Computed values

[r2SCAN + SOC] V2O5 (Fdd2), electrons: thermoelectric power at 600 K and a carrier density of 1e+18 cm⁻³ = -762 μV K⁻¹, thermoelectric power at 600 K and a carrier density of 1e+19 cm⁻³ = -563 μV K⁻¹, thermoelectric power at 600 K and a carrier density of 1e+20 cm⁻³ = -365 μV K⁻¹, thermoelectric power at 600 K and a carrier density of 1e+21 cm⁻³ = -170 μV K⁻¹
[HSE06 + SOC] orthorhombic BiVO4, free carriers (electrons): thermoelectric power at 600 K and a carrier density of 1e+18 cm⁻³ = -791 μV K⁻¹, thermoelectric power at 600 K and a carrier density of 1e+19 cm⁻³ = -593 μV K⁻¹, thermoelectric power at 600 K and a carrier density of 1e+20 cm⁻³ = -395 μV K⁻¹, thermoelectric power at 600 K and a carrier density of 1e+21 cm⁻³ = -202 μV K⁻¹
[r2SCAN + SOC] Pt5TlAs (P4/mmm), electrons (remark: The undoped crystal's own electrons and holes change the coefficient by 10 μV/K or more up to 10²¹ per cm³ at 300 K, up to 10²¹ at 600 K and up to 10²¹ at 900 K, and the second set's often at heavier doping and lower temperature too. Those values hang on the overlap, and on giving electrons and holes the same relaxation time. r2SCAN can close a real gap. HSE06 gives these bands no gap): thermoelectric power at 600 K and a carrier density of 1e+18 cm⁻³ = -4 μV K⁻¹, thermoelectric power at 600 K and a carrier density of 1e+19 cm⁻³ = -5 μV K⁻¹, thermoelectric power at 600 K and a carrier density of 1e+20 cm⁻³ = -6 μV K⁻¹, thermoelectric power at 600 K and a carrier density of 1e+21 cm⁻³ = -15 μV K⁻¹
[r2SCAN + SOC] MgHgSe2 (Pmn21), electrons: thermoelectric power at 600 K and a carrier density of 1e+18 cm⁻³ = -327 μV K⁻¹, thermoelectric power at 600 K and a carrier density of 1e+19 cm⁻³ = -151 μV K⁻¹, thermoelectric power at 600 K and a carrier density of 1e+20 cm⁻³ = -49 μV K⁻¹
[HSE06 + SOC] MgTiN2 (R-3m), holes: thermoelectric power at 600 K and a carrier density of 1e+18 cm⁻³ = 592 μV K⁻¹, thermoelectric power at 600 K and a carrier density of 1e+19 cm⁻³ = 395 μV K⁻¹, thermoelectric power at 600 K and a carrier density of 1e+20 cm⁻³ = 208 μV K⁻¹, thermoelectric power at 600 K and a carrier density of 1e+21 cm⁻³ = 95 μV K⁻¹
[r2SCAN + SOC] Bi2GeSe4 (R-3m), holes (remark: The undoped crystal's own electrons and holes change the coefficient by 10 μV/K or more up to 10¹⁹ per cm³ at 600 K and up to 10²⁰ at 900 K, and the second set's often at heavier doping and lower temperature too. Those values hang on the gap, and on giving electrons and holes the same relaxation time. r2SCAN usually makes a gap too narrow. HSE06 gives these bands a gap of 0.33 eV): thermoelectric power at 600 K and a carrier density of 1e+18 cm⁻³ = 100 μV K⁻¹, thermoelectric power at 600 K and a carrier density of 1e+19 cm⁻³ = 375 μV K⁻¹, thermoelectric power at 600 K and a carrier density of 1e+20 cm⁻³ = 263 μV K⁻¹, thermoelectric power at 600 K and a carrier density of 1e+21 cm⁻³ = 122 μV K⁻¹
[HSE06 + SOC] CaZn2N2 (P-3m1), electrons: thermoelectric power at 600 K and a carrier density of 1e+18 cm⁻³ = -370 μV K⁻¹, thermoelectric power at 600 K and a carrier density of 1e+19 cm⁻³ = -184 μV K⁻¹, thermoelectric power at 600 K and a carrier density of 1e+20 cm⁻³ = -59 μV K⁻¹
[HSE06 + SOC] Cd4TeSe2S (I-42m), free carriers (electrons): thermoelectric power at 600 K and a carrier density of 1e+18 cm⁻³ = -316 μV K⁻¹, thermoelectric power at 600 K and a carrier density of 1e+19 cm⁻³ = -140 μV K⁻¹, thermoelectric power at 600 K and a carrier density of 1e+20 cm⁻³ = -43 μV K⁻¹